crystal & symmetry & functional & result \\
\hline
hexagonal ZrMoN₂ & P-6m2, hexagonal & PBEsol & mass density 8.350 g/cm^3; average nearest-neighbor distance 2.177 angstrom; a-axis lattice constant 2.976 angstrom; cell parameter along the c axis 5.578 angstrom; average distance from the Mo site to its 6 nearest neighbors 2.138 angstrom \\
ZrVSi2 & P21/m & PBEsol & mass density 5.429 g/cm^3; average nearest-neighbor distance 2.495 angstrom; a-axis lattice constant 5.056 angstrom; unit cell dimension b 3.683 angstrom; cell parameter along the c axis 6.524 angstrom; β angle of the conventional unit cell 93.06 ° \\